Simulation summary

Formula; Case; Theory; Remark; Hirshfeld spin population on the bis(trimethylsilyl)amido ligand
gaseous BCl2(hmds)⁻; doublet, anion of: (bis(trimethylsilyl)amino)dichloroborane; ωB97X-D3(BJ); the ion is at best metastable; 0.24